Calculated properties

Crystal & Case & Theory & Result \\
\hline
reactant complex of the gas-phase oxidative addition IrCp + CH3CH2I → Ir(C2H5)CpI & triplet & ωB97X-D3(BJ) & length of the C–I bond that is cleaved in the reaction 2.14 Å; Mayer bond order (MBO) of the C–I bond cleaved during the reaction 0.97; r_Ir–C (bond formed during the reaction) 3.73 Å; Mayer bond order (MBO) of the Ir–C bond created during the reaction 0.03; r_Ir–I (bond formed during the reaction) 2.54 Å; Mayer bond order (MBO) of the Ir–I bond created during the reaction 0.73 \\
transition state for the oxidative addition reaction Pt(CH₃)₂(CO)₂ + CH₃CH₂I → Pt(C₂H₅)(CH₃)₂I(CO)₂ in the gas phase & singlet path & ωB97X-D3(BJ) & interatomic distance R(C-I) of the cleaving bond 2.60 Å; Mayer bond index of the breaking C···I bond 0.62; distance between the Pt and C atoms of the bond being made 2.65 Å; Mayer's bond order for the nascent platinum-carbon bond 0.30; distance between the Pt and I atoms of the bond being made 2.77 Å; Mayer's bond order for the nascent platinum-iodine bond 0.40 \\